monoclinic Ba2ThCu2Se5 in C2/m, (010) surface, 6.3 Å film
functional: hybrid DFT (HSE06)
electron affinity (EA): 3.25 eV

monoclinic Ca2Au3Sn2 in C2/m, neutral Ca vacancy (next to 7 Au, 1 Ca and 6 Sn), 42-atom cell, from the pure elements
functional: WC
remark: doubtful: it includes the strain energy of another functional's geometry
formation energy: 3.10 eV

orthorhombic CrMoAs2 in Pmc21
functional: DFT (r2SCAN)
density of states within about 0.2 eV of the Fermi energy: 0.719 states/eV per atom

tetragonal NaMg2InSe4 in I-42m
functional: hybrid DFT (HSE06)
ΔEf: -1.17 eV per atom

karrooite (MgTi2O5) in Cmcm, Pt replacing Ti, 1 in 12
functional: hybrid DFT (HSE06)
calculated widest gap in the density of states around EF: 3.772 eV
calculated occupied-unoccupied gap: 3.772 eV
measured: undoped MgTi2O5 (pseudobrookite, Cmcm): band gap = 3.4 eV

orthorhombic SrCa2Au in Pnma, (010) surface, 5.0 Å film
functional: DFT-PBEsol
WF: 2.60 eV

Co3AuSn2 in P-3m1, (10-10) surface, 3.7 Å film
functional: DFT-PBEsol
surface energy: 1.34 J/m^2

VS in P-6m2, (11-20) surface, 10.9 Å film
functional: DFT (r2SCAN)
remark: doubtful
density of states within about 0.2 eV of the Fermi energy: 0.451 states/eV per atom
spin polarization near EF: -8.63 %
largest atomic spin magnetic moment: 2.004 μB

tetragonal Ti5Ni3 in P4/mmm, (110) surface, 10.5 Å film
functional: HISS
density of states within about 0.2 eV of the Fermi energy: 0.582 states/eV per atom

HfRhAs in P-62m, (10-10) surface, 22.9 Å film
functional: DFT-PBEsol
surface energy: 2.13 J/m^2

rhombohedral Ti3AlC in R-3m, Mo replacing Al, 1 in 7
functional: hybrid DFT (HSE06)
density of states within about 0.4 eV of the Fermi energy: 0.402 states/eV per atom

orthorhombic TaW3S8 in Imm2, neutral W vacancy (site 1 of 2), 24-atom cell
functional: r2SCAN+D3(BJ)
average nearest-neighbor outward relaxation at the defect site: 0.026 angstrom
largest host-atom relaxation distance: 0.451 angstrom

Cu4MnHgGe2Te8 in Amm2
functional: DFT (r2SCAN)
volume per atom: 28.3 Å³/atom

hexagonal Cu7Zn2 in P-62m, (10-10) surface, 18.0 Å film
functional: DFT-PBEsol
calculated band-gap energy: 0.00 eV

tetragonal Ti5Se4 in I4/m
functional: v2-sregTM
density of states within about 0.4 eV of the Fermi energy: 0.775 states/eV per atom

cubic TiTaNbIr in F-43m, neutral Ta vacancy, 32-atom cell
functional: r2SCAN+SOC
density of states within about 0.4 eV of the Fermi energy: 0.797 states/eV per atom